With PBEsol+SOC, we obtain for LaCoNiP2 (I-4m2) a calculated bandgap energy of 0.00 eV.

With HISS+SOC, we obtain for Rb4LiI5 (#166) a calculated bandgap energy of 4.68 eV.

Calculations on Sc3Ir2In (#123) with GGA-PBEsol yield a calculated bandgap energy of 0.00 eV.

With AM05, we obtain for Pt2CoAl3 (#123) (under uniaxial strain of -1.5% in the [110] direction) a calculated bandgap energy of 0.00 eV.

With mBEEF, we obtain for B2 NiMn a calculated bandgap energy of 0.00 eV. In the lab, NiMn (L1_0, P4/mmm) shows a band gap of 0 eV (a metal, no gap).

Calculations on TiPt2Se3Te3 (#156) with rVV10 yield a calculated bandgap energy of 0.00 eV.

With HISS, we obtain for Sr2CN2F2 (#164) (under uniaxial strain of -0.5% in the [1-100] direction) a calculated bandgap energy of 5.59 eV.

Calculations on MgIn2SeS2Te (#1) (fixed MgGa2SeS2Te cell) with SOGGA11-X yield a calculated bandgap energy of 4.04 eV.

Calculations on AgSbSe (C2/m) with SG4 yield a calculated bandgap energy of 0.00 eV.

With HSE06 hybrid DFT, we obtain for orthorhombic cesium lead bromide (#62) (under uniaxial strain of -1.6% in the [010] direction) a calculated bandgap energy of 3.80 eV.

With HSE06+D3(BJ), we obtain for lithium fluorosulfonate (LiSO3F) (#12) (-0.75% equibiaxial strain in (001)) a calculated bandgap energy of 8.22 eV.

With HSE06 hybrid DFT, we obtain for Ca3Sc2O6 (#139) a calculated bandgap energy of 4.41 eV.

Calculations on Cd4SeS3 (#215) with evGW0@r²SCAN yield a calculated bandgap energy of 1.90 eV.

With WC, we obtain for GaAlSb2 (#156) (remark: doubtful: the gap is so narrow that the bands may be crossed or inverted) a calculated bandgap energy of 0.11 eV.

With HSE06 hybrid DFT, we obtain for CuAgB2S2Se2 (#5) ((010) plane strained biaxially by +1.6%, remaining dimensions unchanged) a calculated bandgap energy of 2.68 eV.

Calculations on Rb2NaNbSe4 (#121) with HSE06 hybrid DFT yield a calculated bandgap energy of 2.51 eV.

Calculations on W2Cu (#164) with HSE06 hybrid DFT yield a calculated bandgap energy of 0.00 eV.

With TASK, we obtain for RbLiMgSe2 (#119) a calculated bandgap energy of 4.85 eV.

With HSE06 hybrid DFT, we obtain for ScPt2Zn (#139) ([100] axis strained by -2.25%, remaining dimensions unchanged) a calculated bandgap energy of 0.00 eV.

Calculations on C14 Be2W with optPBE-vdW yield a calculated bandgap energy of 0.00 eV.

Calculations on barium metavanadate (BaV2O6) (#55) (fixed BaNb2O6 cell) with AM05 yield a calculated bandgap energy of 1.43 eV.

With GGA-PBEsol, we obtain for In2SnPb (#119) (under uniaxial strain of +1% in the [010] direction) a calculated bandgap energy of 0.00 eV.

With TASK, we obtain for InAl4P5 (#82) a calculated bandgap energy of 2.59 eV.

With HISS, we obtain for InGa4P5 (#160) ([0001] axis strained by +2%, remaining dimensions unchanged) a calculated bandgap energy of 2.24 eV.

With vdW-DF3-opt2, we obtain for Nb4W (#87) a calculated bandgap energy of 0.00 eV.

With HSE06 hybrid DFT, we obtain for Sn3PbS8 (#148) a calculated bandgap energy of 0.77 eV.

Calculations on KRhSe2 (#160) with GW (G0W0@r²SCAN) yield a calculated bandgap energy of 1.48 eV.

With DFT-LDA, we obtain for RhCuGa2 (I-4m2) a calculated bandgap energy of 0.00 eV.

With r2SCAN meta-GGA, we obtain for Y5SbP4 (#71) a calculated bandgap energy of 0.00 eV.

Calculations on Zr2PSeS (P2/m) with HSE06+D3(BJ) yield a calculated bandgap energy of 0.00 eV.

With HSE06 hybrid DFT, we obtain for Sr2RhZn (R3m) a calculated bandgap energy of 0.00 eV.

Calculations on vacancy-ordered double perovskite Cs2PdI6 with r2SCAN meta-GGA yield a calculated bandgap energy of 0.18 eV.